Within rev-vdW-DF2, the surface dissociation step AlH2(CH3)* + * → AlH(CH3)* + H* on Al/Ru-terminated RuAl(110) (remark: this method missed its lab check; a bond is so stretched that an adsorbate may be little more than its pieces) is found to have a reaction barrier measured from the adsorbed reactant of 0.03 eV.
The C_Si–Cl_C pair in 4H-SiC (4H polytype, charge +2, spin 1/2, on the hexagonal site of Si and the quasi-cubic site of C, about Cs symmetry, nucleus: C with 1 C at 1.57 Å and 3 Si at 1.91 to 1.95 Å, 1.57 Å from the atom with the most spin, mean of 2 alike) was studied in DD-PBE0 on HSE06 geometries, where its isotropic HFCC for ¹³C equals -14.6 MHz, its dipolar part of the ¹³C hyperfine interaction, (A∥ − A_iso)/2 equals 1.80 MHz and its Voronoi spin population of the atom equals 0.019 electrons.
SiH3SiHSiH3 adsorbate on the Si-terminated (011) surface of IrSi (axis setting b < a < c) precovered with 7.6 Si atoms per nm² (1.57 nm² cell) was studied in rev-vdW-DF2, where its shortest Si(adsorbate)–Si(surface) bond length equals 2.35 Å, its length of the longest Si-H bond within the adsorbed species equals 1.51 Å and its length of the longest Si-Si bond within the adsorbed species equals 2.36 Å.
A C atom (in C2H5Zn; bonded to 3 H and C) of reacted ZnEt2 (split into C2H5Zn (on O) and C2H5 (on Al)) on clean amorphous Al2O3 surface (coverage 0.90 per nm²) was studied in HSE06 ΔSCF on r²SCAN+rVV10 geometries (remark: its lab check passed, but had no case like this; one small patch, and a learned potential made the glass; other products may be lower), where its C 1s binding energy (referenced to the vacuum level of the adsorbate-free surface, calibrated to one measured line) equals 290.14 eV.